First-principles data

## Cd$_3$PbSe$_4$ [Pm$\bar{3}$m]
HSEsol results
remark: doubtful: the cell and its end members may not have kept one structure
energy of mixing from PbSe and CdSe in the Fm-3m structure: 48.64 meV/atom